Simulation summary

compound	symmetry	system	functional	remark	result
RhZnSb	F-43m	-	r²SCAN	-	volume 18.7 Å³/atom
O$_{9}$YZr$_{4}$	P1, #1	S atom occupying an O lattice site (site 4 of 9), with 5.56% sulfur	r²SCAN	-	lattice constant a 5.351 Å; b lattice parameter 6.093 Å; unit cell dimension c 6.207 Å; ⟨d$_{NN}$⟩ (dopant site, 9-fold coordination) 2.754 Å; relative change in volume per atom 4.749 %
RhCo5Al6	P4/mmm	-	r²SCAN	-	electronic density of states near the Fermi level (within about 0.4 eV) 0.444 states/eV per atom
Ga$_{2}$SSe	-	Sb atom occupying a Se lattice site in a sheet, 1 of 8 replaced	r²SCAN+D4	doubtful	ionization energy 5.93 eV
Ag$_{8}$Ni	I4/mmm, #139	(110) facet, 18.0 Å thick film	HSE06	-	electronic density of states near the Fermi level (within about 0.2 eV) 0.248 states/eV per atom
CoCuNi$_{2}$	P4/mmm, #123	(110) facet, 7.0 Å thick film	r²SCAN	-	electronic density of states near the Fermi level (within about 0.2 eV) 0.795 states/eV per atom; spin polarization around the Fermi energy -68.46 %; largest on-site spin moment 2.132 Bohr magnetons
Cd$_{5}$PbS$_{6}$	Pm, #6	P atom occupying a S lattice site (site 1 of 6), 1 of 12 replaced	PBEsol	doubtful	net spin magnetic moment per cell 0.181 Bohr magnetons; largest on-site spin moment 0.022 Bohr magnetons
Cs$_{2}$FeH$_{4}$	I4/mmm, #139	-	PBEsol	-	volume 23.1 Å³/atom
CrO$_{4}$Pd	I4$_{1}$md, #109	(110) facet, 6.7 Å thick film	PBEsol	-	surface energy per unit area 0.50 J m-2
HOSY	P2$_{1}$/m, #11	(010) facet, 5.8 Å thick film	HISS	-	ionization energy 5.74 eV
Mo$_{2}$S$_{3}$Se$_{5}$V$_{2}$	Pm, #6	Bi atom occupying a vanadium lattice site (site 2 of 2), 1 of 4 replaced	HSE06+D3(BJ)	doubtful	net spin magnetic moment per cell 2.502 Bohr magnetons
In4HgTe3	P2/c	-	HSE06	-	electronic density of states near the Fermi level (within about 0.4 eV) 0.296 states/eV per atom